Calculated properties

| Crystal | Symmetry | Functional | Shear modulus [GPa] | E-modulus [GPa] | measured |
|---|---|---|---|---|---|
| Hg2ZnTeS2 | Cmc21 | r2SCAN+rVV10 | 18 | 49 | - |
| BaMnF₄ | Cmc2₁ | r2SCAN+U | 24 | 62 | - |
| MgTeO₄ | P2₁/c | DFT-r2SCAN | 97 | 238 | - |
| sibirskite (CaBO₂(OH)) | - | DFT-r2SCAN | 35 | 92 | - |
| CdSeO4 | F-43m | DFT-r2SCAN | 2 | 5 | - |
| LiNi2O4 | Imma | r2SCAN+U | 67.9 | 177 | - |
| CuNi₃O₆ | P1 | DFT-r2SCAN | 49 | 130 | - |
| MgAl₂Se₂S₂ | R3̄m | r2SCAN+rVV10 | 21 | 54 | - |
| AlGeTe₃ | P3̄1m | r2SCAN+rVV10 | 17 | 42 | - |
| Ti₅Pd₄P₄ | I4/m | DFT-r2SCAN | 76 | 199 | - |
| Y3Ir7B2 | R-3m | DFT-r2SCAN | 85 | 226 | - |
| Sb₈Te₉ | R3̄m | r2SCAN+rVV10 | 21 | 51.7 | - |
| Ti₂Ta₃B₆ | Amm2 | DFT-r2SCAN | 230 | 540 | - |
| CuZn₂AlSe₄ | Pmn2₁ | DFT-r2SCAN | 30 | 79 | - |
| CaZn₂O₃ | Imm2 | DFT-r2SCAN | 25 | 71 | - |
| D022 TiAl₃ | - | DFT-r2SCAN | 98 | 228 | shear modulus = 93 GPa (tI8, polycrystal, average of single-crystal constants), Young's modulus = 215 GPa |
| Ca₂ZrTiGe₂O₁₀ | P1̄ | DFT-r2SCAN | 63 | 161 | - |
| Ba₃Nb₅O₁₅ | P4/mbm | DFT-r2SCAN | 99 | 249 | - |
| CdMn2I6 | P-31m | r2SCAN+U+rVV10 | 10 | 26 | - |
| ordered Ba₀.₈Sr₀.₂O | R3̄m | DFT-r2SCAN | 40 | 103 | - |
| gamma-Ca₂GeO₄ | - | DFT-r2SCAN | 48 | 123 | - |
| Li₃LaS₃ | R3̄ | DFT-r2SCAN | 27 | 67 | - |
| Y₂Mg₂Ti | I4/mmm | DFT-PBEsol | 32 | 79 | - |
| Ba₃SrN₂F₂ | Cm | DFT-r2SCAN | 24 | 62 | - |
| K₂Mo₂O₇ | P1̄ | r2SCAN+U | 16 | 40 | - |
| Fe4Ni | R-3m | DFT-r2SCAN | 82 | 213 | - |
| FeZrNbO₆ | P4₂nm | r2SCAN+U | 97 | 251 | - |
| pseudobrookite-type MgTi₂O₅ | - | DFT-r2SCAN | 79 | 207 | Young's modulus = 250 GPa (298 K) |
| TaFePd6 | P4/mmm | DFT-r2SCAN | 77 | 205 | - |
| HfMn₆Sn₆ | P6/mmm | DFT-r2SCAN | 52 | 123 | - |
| double perovskite Ca₂NiOsO₆ | - | DFT-r2SCAN | 60 | 160 | - |
| CaMg₃(CO₃)₄ | R32 | DFT-r2SCAN | 47 | 124 | - |